| Formula | Symmetry | Functional | Remark | Formation energy [eV atom⁻¹] |
|---|---|---|---|---|
| TiPtSi2 | Pmc21 | DFT-PBE | - | -0.56 |
| HfZrAl | Ima2 | MACE-MPA-0 (machine-learned potential) | - | -0.30 |
| Pt$_2$CuAl$_6$ | P$\bar{3}$m1, trigonal | PET-OMAD-S (machine-learned potential) | - | -0.63 |
| InGaTe$_2$ | I222, orthorhombic | DFT (r2SCAN) | doubtful: it includes the strain energy of another functional's geometry | -0.30 |
| HfSnGeSiO8 | P-1 | DFT-PBEsol | - | -2.32 |
| BaSrZrSnO$_6$ | I4/mmm, tetragonal | DFT-PBEsol | - | -2.83 |
| PtNi$_3$GeSi$_3$ | Pm, monoclinic | DFT-PBEsol | - | -0.56 |
| WPtNi | Imm2, orthorhombic | PET-OMat-S (machine-learned potential) | - | -0.24 |